DFT results

r²SCAN+D3(BJ) gives HfZr<sub>2</sub>Se<sub>3</sub>Te<sub>3</sub> [P3m1] a formation energy of -1.30 eV/atom.

DFT-PBEsol gives ordered Hg<sub>0.5</sub>Zn<sub>0.5</sub>S [Pmc2<sub>1</sub>] a formation energy of -0.50 eV/atom.

DFT-PBEsol predicts that CaAg<sub>3</sub>Au<sub>2</sub> [Imm2] has a formation energy of -0.30 eV/atom.

MACE-MPA-0+D3(BJ) (machine-learned potential) gives SbAsO<sub>4</sub> [I4<sub>1</sub>/a] a formation energy of -1.42 eV/atom.

DFT (LDA) predicts that LaLuNiCu [Amm2] has a formation energy of -0.26 eV/atom.

PBEsol+D3 gives Cu<sub>2</sub>Ga [P-3m1] a formation energy of -0.13 eV/atom.

vdW-DF2 gives YRuSi [P-6m2] a formation energy of -0.60 eV/atom.

TPSS predicts that ordered Cd<sub>0.25</sub>Zn<sub>0.75</sub>O [P-4m2] (remark: doubtful: it includes the strain energy of another functional's geometry) has a formation energy of -1.29 eV/atom.

DFT (r2SCAN) gives Ga4As3Sb [R3m] a formation energy of -0.37 eV/atom.

DFT-PBEsol predicts that ZrMo<sub>3</sub>CN<sub>3</sub> [P3m1] has a formation energy of -0.70 eV/atom.

DFT (LDA) predicts that TiAs<sub>2</sub>O<sub>6</sub>Br<sub>2</sub> [P-3] (remark: doubtful: it includes the strain energy of another functional's geometry) has a formation energy of -1.64 eV/atom.

PET-OMat-S (machine-learned potential) gives HfV<sub>3</sub>P<sub>2</sub> [I4mm] a formation energy of -0.86 eV/atom.

DFT (r2SCAN) predicts that SrMgIn<sub>2</sub>Al [I-4m2] has a formation energy of -0.37 eV/atom.

PET-OMAD-S (machine-learned potential) gives HfAu4Zn3 [P4/mmm] a formation energy of -0.31 eV/atom.

PET-OMat-S (machine-learned potential) gives ordered HfZrCo<sub>2</sub>Zn<sub>0.5</sub>Cd<sub>0.5</sub> [C2] a formation energy of -0.29 eV/atom.

SCAN+rVV10 predicts that ordered LiBa<sub>0.5</sub>Sr<sub>0.5</sub>Sb [P-4m2] has a formation energy of -0.87 eV/atom.

DFT-PBEsol gives Na<sub>2</sub>YAgI<sub>2</sub>Br<sub>4</sub> [P1] a formation energy of -1.47 eV/atom.

SevenNet-l3i5 (machine-learned potential) predicts that LiZnSO4F [C2/c] has a formation energy of -1.79 eV/atom.

DFT-PBEsol gives Mg2Sn3S5 [R-3m] a formation energy of -0.83 eV/atom.

DFT-PBEsol predicts that Li2ScMnSe4 [P2/m] has a formation energy of -1.15 eV/atom.

optB88-vdW gives K<sub>2</sub>LiAs [R3m] (remark: doubtful: it relaxed to a cell whose proportions differ from the given one's by over 8%) a formation energy of -0.57 eV/atom.

DFT (r2SCAN) gives CuAl<sub>4</sub>GaO<sub>8</sub> [R3m] a formation energy of -2.68 eV/atom.

DFT (LDA) gives Ca<sub>4</sub>Au<sub>2</sub>BiP [P2/m] (remark: doubtful: it includes the strain energy of another functional's geometry) a formation energy of -0.92 eV/atom.

DFT (r2SCAN) gives Ag<sub>5</sub>In [P-6m2] a formation energy of 0.03 eV/atom.